| compound | space group | case | theory | remark | result |
|---|---|---|---|---|---|
| trigonal AlIn2N3 | P3m1 | -1.5% uniaxial deformation along [0001] | AM05 | - | strain-induced change in total energy 2.661 meV/atom; uniaxial stress (tension positive) -3.978 GPa |
| zinc-blende AlP | F-43m | +1.2% uniaxial strain along [111] | GFN1-xTB (tight binding) | - | strain-induced change in total energy 1.129 meV/atom; uniaxial stress (tension positive) 1.395 GPa |
| orthorhombic YSmO2Br2 | Imma | +0.5% (001) biaxial strain | r2SCAN+D3(BJ) | doubtful | strain-induced change in total energy 0.427 meV/atom |
| GeSiO4 | Cmmm | -1% biaxial strain in the (001) plane | GAM | - | strain-induced change in total energy 2.266 meV/atom; half-trace of the in-plane stress tensor (compression negative) -3.479 GPa |
| orthorhombic PtCs2Cl2Br2 | Pmm2 | (001) biaxial strain, ε_∥ = -3%, ε_⊥ = 0 | r²SCAN | - | strain-induced change in total energy 6.800 meV/atom; half-trace of the in-plane stress tensor (compression negative) -0.990 GPa |
| orthorhombic Pd2Nb | Immm | -3% (100) biaxial strain | PET-OMat-S (machine-learned potential) | - | strain-induced change in total energy 24.86 meV/atom; half-trace of the in-plane stress tensor (compression negative) -7.845 GPa |
| γ-Ge3N4 | Fd-3m | +1% uniaxial deformation along [001] | rMS-RPBEl | - | strain-induced change in total energy -0.290 meV/atom; uniaxial stress (tension positive) 2.039 GPa |
| rhombohedral AuLiH2 | R-3m | -1.5% uniaxial deformation along [0001] | GGA-PBEsol | - | strain-induced change in total energy 0.693 meV/atom; uniaxial stress (tension positive) -1.446 GPa |
| CaHOF | R3m | +0.8% biaxial strain in the (0001) plane | optB88-vdW | - | strain-induced change in total energy 0.597 meV/atom; half-trace of the in-plane stress tensor (compression negative) 0.984 GPa |
| moganite (SiO2) | - | (100) biaxial strain, ε_∥ = +3%, ε_⊥ = 0 | r²SCAN | - | strain-induced change in total energy 3.912 meV/atom; half-trace of the in-plane stress tensor (compression negative) 1.528 GPa |
| monoclinic AgScSSe | Cm | (010) biaxial strain, ε_∥ = -3%, ε_⊥ = 0 | r²SCAN | - | strain-induced change in total energy 20.18 meV/atom; half-trace of the in-plane stress tensor (compression negative) -5.418 GPa |
| orthorhombic PbO | Imm2 | +0.8% (001) biaxial strain | GGA-PBEsol | - | strain-induced change in total energy 0.571 meV/atom; half-trace of the in-plane stress tensor (compression negative) 0.582 GPa |
| tetragonal Ni4Pt | I4/m | -4.5% uniaxial deformation along [110] | SevenNet-0 (machine-learned potential) | - | strain-induced change in total energy 8.526 meV/atom; uniaxial stress (tension positive) -4.636 GPa |
| trigonal GeBi4Te7 | P-3m1 | (0001) biaxial strain, ε_∥ = -3%, ε_⊥ = 0 | r2SCAN+rVV10 | - | strain-induced change in total energy 19.04 meV/atom; half-trace of the in-plane stress tensor (compression negative) -3.249 GPa |
| monoclinic Li2TeIBr5 | Cm | -1% uniaxial deformation along [100] | PET-OMat-S+D3(BJ) (machine-learned potential) | - | strain-induced change in total energy 0.325 meV/atom; uniaxial stress (tension positive) -0.353 GPa |
| cubic ZnBe3Se4 | P-43m | +0.5% (110) biaxial strain | GGA-PBEsol | - | strain-induced change in total energy 0.361 meV/atom; half-trace of the in-plane stress tensor (compression negative) 0.791 GPa |
| Ca4ZnO5 | I4 | +5.4% shear strain between [001] and [110] | r²SCAN | - | strain-induced change in total energy 8.734 meV/atom; shearing stress 3.980 GPa |
| tetragonal SnSrK2Te4 | I-42m | +0.75% uniaxial deformation along [100] | LDA | - | strain-induced change in total energy 0.178 meV/atom; uniaxial stress (tension positive) 0.239 GPa |
| orthorhombic Al3NPAs | Imm2 | +0.5% uniaxial deformation along [010] | GGA-PBEsol | - | strain-induced change in total energy 0.173 meV/atom; uniaxial stress (tension positive) 0.665 GPa |
| chalcopyrite ZnSiN2 | - | +1% (001) biaxial strain | r²SCAN | - | strain-induced change in total energy 1.766 meV/atom; half-trace of the in-plane stress tensor (compression negative) 2.792 GPa |
| MgZn2S2Se | I-4m2 | +2.25% shear strain between [110] and [001] | LDA | - | strain-induced change in total energy 1.077 meV/atom; shearing stress 0.747 GPa |
| trigonal AlSiP | P3m1 | -4.5% uniaxial deformation along [0001] | PET-OMAD-S (machine-learned potential) | - | strain-induced change in total energy 18.38 meV/atom; uniaxial stress (tension positive) -6.352 GPa |
| tetragonal Co4MoTi5 | P4/mmm | +1.5% (110) biaxial strain | MACE-MPA-0 (machine-learned potential) | - | strain-induced change in total energy 3.608 meV/atom; half-trace of the in-plane stress tensor (compression negative) 2.716 GPa |
| Cs2ZnF5 | P4/mmm | +1% biaxial strain in the (001) plane | GGA-PBEsol | - | strain-induced change in total energy 0.431 meV/atom; half-trace of the in-plane stress tensor (compression negative) 0.294 GPa |